Simulation summary

## hcp rhenium (112̄0), 11.0 Å thick film
DFT-PBEsol results
surface formation energy: 3.55 J/m2

## NiSi (Pmmn), (100) surface, 5.9 Å film
vdW-DF-C09 results
remark: doubtful: it includes the strain energy of another functional's geometry
surface formation energy: 2.12 J/m2

## ScInN2 (P4/mmm), (110) surface, 6.8 Å film
DFT-PBE results
remark: doubtful: it includes the strain energy of another functional's geometry
surface formation energy: 0.85 J/m2

## PtCuAl3 (P3m1), (11-20) surface, 4.2 Å film
PET-MAD-S 1.6 (machine-learned potential) results
surface formation energy: 1.44 J/m2

## lithium arsenide (112̄0) (P6/mmm), 9.0 Å thick film
DFT-PBE results
surface formation energy: 0.50 J/m2

## theta-alumina (100), 11.6 Å thick film
SevenNet-0 (machine-learned potential) results
surface formation energy: 0.59 J/m2
lab value: Al2O3 (phase not stated): mean surface energy 0.9 J/m²

## LaSn₂ (100) (Cmmm), 6.8 Å thick film
PET-OMAD-S (machine-learned potential) results
surface formation energy: 0.70 J/m2

## La₃Sc (100) (Imm2), 5.4 Å thick film
AM05 results
remark: doubtful: it includes the strain energy of another functional's geometry
surface formation energy: 1.04 J/m2

## TiNbO4 (Cmmm), (100) surface, 10.0 Å film
PET-OMat-S (machine-learned potential) results
surface formation energy: 0.78 J/m2

## D023 ZrAl3 (I4/mmm), (100) surface, 10.0 Å film
BLYP results
remark: doubtful: it includes the strain energy of another functional's geometry
surface formation energy: 1.20 J/m2

## barium disulfide (001) (Cmcm), 6.0 Å thick film
PET-OMat-S (machine-learned potential) results
surface formation energy: 0.26 J/m2

## beta-silicon nitride (0001), 7.3 Å thick film
revPBE results
remark: doubtful: it includes the strain energy of another functional's geometry
surface formation energy: 2.51 J/m2
lab value: Si3N4 (phase not stated): mean surface energy 1.8 J/m² (powder, clean, not oxidised)

## orthorhombic NiGe (Pnma), (001) surface, 5.7 Å film
RPBE results
remark: doubtful: it includes the strain energy of another functional's geometry
surface formation energy: 1.35 J/m2

## TiAl (P-6m2), (11-20) surface, 10.1 Å film
DFT-PBEsol results
remark: doubtful: it includes the strain energy of another functional's geometry
surface formation energy: 1.65 J/m2

## B2NP (R3m), (11-20) surface, 10.2 Å film
PET-MAD-S 1.6 (machine-learned potential) results
surface formation energy: 0.49 J/m2

## InGaS3 (C2/m), (001) surface, 14.0 Å film
PET-OMAD-S (machine-learned potential) results
surface formation energy: 0.71 J/m2

## lutetium nickel borocarbide (100) (I4/mmm), 5.1 Å thick film
DFT-r2SCAN results
remark: doubtful: it includes the strain energy of another functional's geometry
surface formation energy: 2.52 J/m2

## ZnSiN2 (R3m), (11-20) surface, 9.2 Å film
DFT-PBEsol results
surface formation energy: 1.19 J/m2

## Cu₂As (001) (P4/nmm), 5.9 Å thick film
PBEsol+D3(BJ) results
remark: doubtful: it includes the strain energy of another functional's geometry
surface formation energy: 1.61 J/m2

## ZrNbZn₂ (010) (Amm2), 7.9 Å thick film
optB88-vdW results
remark: doubtful: it includes the strain energy of another functional's geometry
surface formation energy: 1.92 J/m2

## NiAs-type SnCu (P63/mmc), (10-10) surface, 14.6 Å film
rev-vdW-DF2 results
remark: doubtful: it includes the strain energy of another functional's geometry
surface formation energy: 0.94 J/m2

## Fe₂CoNi₃ (100) (C2), 4.1 Å thick film
DFT-PBE results
surface formation energy: 1.99 J/m2

## Hf₂W₂N₅ (010) (C2/m), 4.3 Å thick film
rev-vdW-DF2 results
remark: doubtful: it includes the strain energy of another functional's geometry
surface formation energy: 1.63 J/m2

## ordered GaP₀.₈As₀.₂ (100) (Imm2), 3.9 Å thick film
PW91 results
remark: doubtful: it includes the strain energy of another functional's geometry
surface formation energy: 0.56 J/m2